First-principles data

SF₆ on clean anatase TiO₂(101), associative (non-dissociative) adsorption at 0.86 nm⁻² by r²SCAN+rVV10 -> net Bader charge of the adsorbate -0.01 e, E_vac(after adsorption) − E_vac(before adsorption) -0.28 eV
TiBr adsorbed on Si-terminated C54-TiSi2(111) precovered with 8.8 Si per nm², 1.36 nm² cell by rev-vdW-DF2 -> net Bader charge of the adsorbate 0.76 e, ΔWF on adsorption 0.24 eV, highest adsorbate normal-mode frequency (harmonic approximation) 333 1/cm